Computed values

anion-doped polar o-ZrO2 with 3.12% of the anion sites occupied by N and 1.56% of the O sites vacant as charge compensation, (111) film at 0% biaxial strain, Zr32O61N2 cell, uniform polarization reversal with the polar and spacer layers swapping roles by r2SCAN+rVV10 (remark: this method missed its lab check; real films switch at far lower fields) => homogeneous-switching coercive field from the path's steepest slope, forward 8.6 MV/cm, Ec,int from the path's maximum slope, backward direction 5.6 MV/cm